DD-RSH-CAM with spin-orbit coupling gives Ba8O(O2)7 (I4mm) a calculated minimum direct energy gap less the fundamental gap with the dielectric-dependent range-separated hybrid DD-RSH-CAM of 0.06 eV.